First-principles data

Crystal	System	Method	Remark	Result
Zn-for-Cu substitution at the (211) twin boundary in θ-CuAl2	on the Cu site under the strongest compression, 1 solute/0.74 nm²	DFT (r2SCAN)	not checked against measurements	segregation energy E_seg (zero: solute substituting in bulk CuAl2, negative: bound) 0.03 eV
Zn substituting for Cu at the coincidence interface of Al-terminated θ-CuAl2(001) with two sheets of graphene	one solute atom per 1.08 nm², matched at 3:20 surface cells, rotated by 15°, graphene strained by 3.5% and -0.4%	RPBE+D4	not checked against measurements; an idealized interface, with no sites tried inside the graphene; its dispersion energy is unsure; its electronic state is unsure	solute segregation energy to the energetically preferred site from a substitutional site in bulk CuAl2 (negative if bound) -0.14 eV